{"compound": "Mo2N(101)/TiSi2(111) (Fddd) stack, lattice match 2", "method": "r2SCAN+rVV10", "work of separation [J/m2]": 4.95, "d_min (film–substrate) [Å]": 2.45, "work function of Mo2N minus that of TiSi2 [eV]": -0.291}
{"compound": "GaF3(10-14)/CsF(110) interface", "method": "r2SCAN+rVV10 with HSE06 band edges", "valence band discontinuity ΔEv (positive if higher in GaF3) [eV]": -4.63, "conduction band discontinuity ΔEc (positive if higher in GaF3) [eV]": -4.21}
{"compound": "Pm-3m RuAl(100) on I-43m Ca4Al6O13(100)", "method": "r2SCAN+rVV10 with HSE06 band edges", "remark": "this method failed a lab check: a barrier's change between two metals on one substrate", "Schottky barrier height for electrons [eV]": 1.83, "Schottky barrier height for holes [eV]": 3.77}
{"compound": "NaHoS2(10-14)/AgCuS(010) stack", "method": "r2SCAN+rVV10", "work of separation [J/m2]": 0.488, "d_min (film–substrate) [Å]": 2.81, "interface dipole [eV]": 0.261}